Calculated properties

When TaNi6Ga (P4/mmm, tetragonal) is calculated with r²SCAN+SOC (remark: doubtful: the average over energy may be far from the value at the Fermi level itself, and can even change the other way), the near-Fermi-level density of states (DOS, window half-width ≈ 0.4 eV) is 0.435 states/eV per atom.
When a neutral Ge-on-Ga antisite in Rh5Ga2Ge (Pbam) (32-atom cell) is calculated with HSE06 hybrid DFT, the near-Fermi-level density of states (DOS, window half-width ≈ 0.4 eV) is 0.377 states/eV per atom.
When germanium on the carbon site (next to 3 Cr and 3 Ti) in TiCr3C2Si2 (P3m1, trigonal) (1 in 8) is calculated with DFT (PBEsol), the near-Fermi-level density of states (DOS, window half-width ≈ 0.4 eV) is 0.809 states/eV per atom, the total magnetic moment per cell is 0.000 μB and the maximum local spin moment is 0.000 μB.
When Ca substituting for Li in LiWF6 (Fm-3m) (1 in 4) is calculated with BEEF-vdW (remark: doubtful: the average over energy may be far from the value at the Fermi level itself, and can even change the other way), the near-Fermi-level density of states (DOS, window half-width ≈ 0.4 eV) is 0.990 states/eV per atom.
When the neutral iron vacancy in FePd3Au (C2/c, monoclinic) (30-atom cell) is calculated with DFT (PBEsol), the near-Fermi-level density of states (DOS, window half-width ≈ 0.4 eV) is 0.873 states/eV per atom, the DOS spin polarization near EF is -39.94 %, the total magnetic moment per cell is 20.38 μB and the maximum local spin moment is 3.300 μB.
We ran DFT-LDA on the neutral lanthanum vacancy (next to 1 P and 5 Se) in La5PSe4 (I4/mmm, tetragonal) (30-atom cell) and found that its near-Fermi-level density of states (DOS, window half-width ≈ 0.4 eV) is 0.402 states/eV per atom.
We ran vdW-DF2 on Ti5NbAl2C4 (P-3m1) and found that its near-Fermi-level density of states (DOS, window half-width ≈ 0.4 eV) is 0.370 states/eV per atom.
When YSi3 (I4/mmm, tetragonal) is calculated with HSE06 hybrid DFT, the near-Fermi-level density of states (DOS, window half-width ≈ 0.4 eV) is 0.298 states/eV per atom.
When a scandium substitutional (12-fold site) in A15 chromium metal (1 in 32) is calculated with DFT-LDA, the near-Fermi-level density of states (DOS, window half-width ≈ 0.4 eV) is 0.952 states/eV per atom.
When Y2ZrZn3 (P-3m1) is calculated with DFT (PBEsol), the near-Fermi-level density of states (DOS, window half-width ≈ 0.4 eV) is 0.929 states/eV per atom.
We ran DFT (PBEsol) on TbCoC (P42/mmc, tetragonal) and found that its near-Fermi-level density of states (DOS, window half-width ≈ 0.4 eV) is 2.739 states/eV per atom, its DOS spin polarization near EF is -84.23 % and its maximum local spin moment is 5.958 μB.
When BaCu8P4 (P-1, triclinic) is calculated with r2SCAN meta-GGA, the near-Fermi-level density of states (DOS, window half-width ≈ 0.4 eV) is 0.302 states/eV per atom.